## Hf2Si2O5N2 glass, reaction Si-O + H2 → Si-H + H-O of one molecule with one Si-O bond, one representative site, d(Si–O) = 1.63 Å, ∠Si–O–Si = 132°, attacked Si bound to 1 O + 3 N, leaving O to 2 Si
PBE0-D3(BJ) on r2SCAN+rVV10 geometries results
remark: the same calculation in r2SCAN+rVV10 missed its lab check on reaction energies; a learned potential made the glass; the search is unsure in glasses with a metal; the attacked bond doesn't fully break
reaction energy (from the free gas and the empty glass, negative if favourable): 1.63 eV

## rutile germanium oxide, complex of a Si-for-Ge substitution and an Al-for-Ge substitution, charge -1, C2v symmetry, atom: the defect's Al, with 6 O as neighbours
r²SCAN results
single-atom (Einstein) wavenumber (stiffest axis, with all other atoms held): 508 cm-1
single-atom (Einstein) wavenumber (middle axis, with all other atoms held): 415 cm-1
single-atom (Einstein) wavenumber (softest axis, with all other atoms held): 407 cm-1

## perovskite (CaTiO3)_8 cell with Gd occupying 2 of the Ca positions and 1 more left vacant, min-energy config. found, stress = 0, SG Pm, axes apc ≤ bpc ≤ cpc
GGA-PBEsol results
remark: not checked against measurements; the perovskite cell's tilts and polarity may come from its cation order
mean bond angle at the anions that join octahedra: 152.7 degrees
largest deviation of a cell angle from 90°: 1.3 degrees

## gaseous FeH(CO)2, name: dicarbonylhydridoiron
binary-encounter-Bethe (BEB) theory on G0W0 levels//ωB97X-D3(BJ) results
remark: not checked against measurements; a ground state's spin is unsure
total electron-impact ionization cross section at 50 eV: 9.17 Å²
total electron-impact ionization cross section at 70 eV: 10.2 Å²
total electron-impact ionization cross section at 100 eV: 10.5 Å²
total electron-impact ionization cross section at 200 eV: 9.18 Å²
total electron-impact ionization cross section at 500 eV: 5.94 Å²
total electron-impact ionization cross section at 1000 eV: 3.76 Å²

## α-gallia, S-for-O substitution, atoms exchanged with reservoirs of the pure elements
HSE results
remark: an unsure finite-size correction; not checked against measurements
formation energy with Fermi level at valence band top (charge +6): -6.12 eV

## niobium disilicide (space group P6_222, hexagonal), Ag diffusing by the vacancy mechanism, substitutional on the Nb site, paired with V_Nb
PBEsol on r2SCAN geometries results
remark: not checked against measurements
solute-vacancy binding energy (positive if they attract): 0.13 eV

## clean m-HfO2(001), O atom (in CHO2; bonded to C, and to Hf of the surface; one of 2 alike) of reacted HCOOH (split into CHO2 (on Hf) and H (on O)), areal coverage of 0.95 per square nanometer
r2SCAN+rVV10 results
remark: the surface is metastable, as it has a lower form; other products may be lower
bond length O-C: 1.24 Å
bond length O-Hf (to the surface): 2.25 Å
height above the adsorbate-free surface's top heavy atom: 0.6 Å

## 2H-aluminum nitride, W-for-Al substitution, charge -1, spin 2, about Cs symmetry, nucleus: Al with 4 N at 1.85 to 1.90 Å, 3.17 Å from the atom with the most spin, mean of 2 alike
HSE results
remark: sensitive to the k-mesh; the sign means little, as η is near 1
quadrupole coupling eQVzz/h of ²⁷Al: 3.29 MHz
field-gradient asymmetry η: 0.98

## HF* decomposition into F* and H* on the Al-terminated (110) surface of D0₂₃-structured ZrAl3
rev-vdW-DF2 results
F-H distance in the transition state (breaking bond): 1.16 Å
magnitude of the transition state's imaginary frequency (rigid slab): 743 cm-1
net Bader charge on the adsorbate in the transition state: -0.57 e
zero-point correction to the forward barrier: -0.13 eV

## excess Co atom in non-crystalline MgSiO3, q = +2 e, Fermi level in mid-gap, arithmetic mean over the global-minimum sites of the cells
PBEsol on r2SCAN geometries results
remark: not checked against measurements; a learned potential made the glass; the glass settled further in some cells
solution energy (against bulk Co): 2.62 eV
solution energy (against a free Co atom): -3.20 eV

## ordered Mg0.5Zn0.5Se (space group P-4m2, tetragonal), interstitial O, chemically ordered alloy
r2SCAN+rVV10 with HSE06 band edges results
remark: a lower state may be missing; the host's gap may be too narrow
transition level above valence band (+1/0): 0.26 eV
transition level below conduction band (+1/0): 2.69 eV
transition level above valence band (0/-2): 1.84 eV
transition level below conduction band (0/-2): 1.10 eV

## hafnon (hafnium orthosilicate), complex of a Ti-for-Hf substitution and a P-for-Si substitution, most stable geometry for each charge state
HSE results
remark: not checked against measurements
relaxation volume (charge -1, Fermi level at the valence band top): 3.3 Å³
relaxation volume (charge -1, Fermi level at the conduction band bottom): -0.6 Å³

## cubic diamond (carbon), substitutional Mg, spin-polarized, total moment 1 μB at charge state -1 and 0 μB at charge state -2
DD-r2SCAN results
transition level above valence band (-1/-2): 3.07 eV
transition level below conduction band (-1/-2): 2.51 eV

## near-interface V_O, monoclinic ZrO2(001) on amorphous SiO2, 0.6 Å from interface 2 in a-SiO2, coordinated by 1 Si and 1 Zr
TASK results
remark: one site in one model; the same calculation in HSE06 missed its lab check
transition level above valence band of monoclinic ZrO2 (0/-1): 4.42 eV

## gaseous In(O2CH)3, name: tris(formato)indium
G0W0@ωB97X-D3(BJ)//ωB97X-D3(BJ) results
remark: not checked against measurements
binding energy of occupied level 8 (counted from the highest, with levels of like energy grouped): 17.5 eV
binding energy of occupied level 9 (counted from the highest, with levels of like energy grouped): 20.7 eV
binding energy of occupied level 10 (counted from the highest, with levels of like energy grouped): 21.2 eV
binding energy of occupied level 11 (counted from the highest, with levels of like energy grouped): 25.5 eV
binding energy of occupied level 12 (counted from the highest, with levels of like energy grouped): 31.1 eV
binding energy of occupied level 13 (counted from the highest, with levels of like energy grouped): 34.1 eV

## the reaction Rh(EtCp)(CO)2* + O* → Rh(CO)2* + cyclo[C(CH2CH3)(O)CHCHCHCH]* on Rh(111)
harmonic transition-state theory on optB88-vdW//rev-vdW-DF2 results
remark: the same calculation in rev-vdW-DF2 missed its lab check on barriers; a ligand is bound by another atom than usual; the saddle is only one stage's, and another may be higher; DFT didn't follow the whole path
log10 of the backward rate constant in s⁻¹ (300 °C, per site at unit coverages): 0.5

## wurtzite gallium(III) nitride (space group P6_3mc, hexagonal), complex of a Si-for-Ga substitution and a Ca-for-Ga substitution, spin-polarized, total moment 1 μB at charge state +1 and 0 μB at charge state 0
DD-r2SCAN results
remark: such values missed their lab check
vertical emission energy if radiative (electron capture at charge +1): 2.50 eV
vertical photoionization energy (hole release from charge +1): 1.19 eV

## amorphous SiO2 with 4.1 OH per nm², C atom (in a molecule with no bond to the surface; bonded to N and 3 C) of intact adsorbed tBuNH2, coverage 0.69 per nm²
PBEsol ΔSCF on r2SCAN+rVV10 geometries results
remark: its lab check passed, but had no case like this; one small patch, and a learned potential made the glass; the surface is metastable, as it has a lower form; at best metastable, as a reacted form is lower
core-level C 1s binding energy (from the vacuum level of the adsorbate-free surface, calibrated to one measured line): 291.52 eV

## intermediate in the aqueous cleavage of the Si-H bond of SiH(SiH3)2-H (a cluster model of silicon) by HF, 6 further explicit waters, etchant at 1 mol/L, associative path; at this point: adduct
B3LYP-D4/C-PCM results
Si-H distance (bond to the leaving group): 1.595 Å
Si-F distance (new bond): 1.890 Å
angle between the new bond and the bond to the leaving group: 179 degrees

## gas-phase formation of Ga(CH3)3 and Al(C2H5)(CH3)2 from Ga(C2H5)(CH3)2 and Al(CH3)3 via ligand exchange
PW6B95-D3(BJ)//ωB97X-D3(BJ) results
remark: not checked against measurements
reaction enthalpy at 298 K: 3.0 kJ/mol

## a shorted capacitor of polar (Pca21) Hf0.5Zr0.5O2 (001) between Ti-ended TiN(111) electrodes, 8 cation planes thick, ordered alloy, rock-salt TiN strained to fit the film, abrupt single-domain model, polarization counted from cubic fluorite, with Nb in place of all the outermost cations and 1/2 O added for each outermost cation at its top interface, at the top electrode
spin-polarized r2SCAN+rVV10 on geometries relaxed without spin results
remark: the same calculation in r2SCAN+rVV10 missed its lab check; includes any change in the interface's bonding
change in the electron barrier on polarization switching (pointing away from the electrode minus toward it): 0.32 eV

## wurtzite BeO (space group P63mc), Nb on Be's site
r²SCAN results
distance from the Nb atom to its nearest neighbour, O (charge -1): 2.03 Å
displacement of the Nb atom from the lattice site (charge -1): 0.45 Å
distance from the Nb atom to its nearest neighbour, O (charge -2): 2.02 Å
displacement of the Nb atom from the lattice site (charge -2): 0.60 Å
distance from the Nb atom to its nearest neighbour, O (charge -3): 2.03 Å
displacement of the Nb atom from the lattice site (charge -3): 0.62 Å

## amorphous Si3N4 with 4.3 NH2 and 4.3 NH per nm², reaction NH2* + H2O2 → OOH* + NH3 (surface group's replacement), in-plane supercell area of 1.16 nm²
r2SCAN+rVV10 results
remark: its edge-sharing tetrahedra may be unusually reactive; one patch of a glass that a learned potential made
theoretical gap of the thin slab with its surface states (after the step, with any gaseous product gone): 3.90 eV

## amorphous Ga-Zn-O with Ga:Zn = 5:1, O atom (neighbours Ga at 1.78 Å (which has 4 O), Zn at 1.95 Å (5 O), Zn at 1.97 Å (4 O); 3.54 Å from the defect) at an O vacancy (charge 0; the missing O was bonded to 3 Ga and 1 Zn; nearest metals Ga at 1.6 Å, Ga at 1.8 Å, Ga at 2.1 Å, Zn at 2.7 Å and Ga at 3.5 Å), broadening = 1 eV, energy calibrated to expt. ZnO peak
LAK with a full core hole on r2SCAN geometries results
remark: such values missed their lab check; a learned potential made the glass
onset of the O K-edge absorption (where the cross-section reaches 0.25 Mb): 531.86 eV
centroid of the O K-edge absorption (over 528 to 548 eV): 538.80 eV
peak energy of the O K-edge absorption (1st of 3 peaks): 534.7 eV
peak energy of the O K-edge absorption (2nd of 3 peaks): 540.3 eV
peak energy of the O K-edge absorption (3rd of 3 peaks): 544.0 eV